Simulation summary

| crystal | space group | functional | result |
|---|---|---|---|
| Sr₂Cu₂Ga | Immm | r²SCAN | quadrupole coupling size (Cu) 29.8 MHz; highest NQR line (Cu) 14.9 MHz; field gradient Vzz (Ga) 3.67 ×10²¹ V/m²; field gradient's asymmetry (Ga) 0.49; quadrupole coupling size (Ga) 15.2 MHz; highest NQR line (Ga) 7.88 MHz |
| TaMoN | P4/nmm | r²SCAN | quadrupole coupling size (Mo) 2.80 MHz; highest NQR line (Mo) 0.840 MHz; field gradient Vzz (N) 0.90 ×10²¹ V/m²; field gradient's asymmetry (N) 0.00; quadrupole coupling size (N) 0.443 MHz; highest NQR line (N) 0.333 MHz |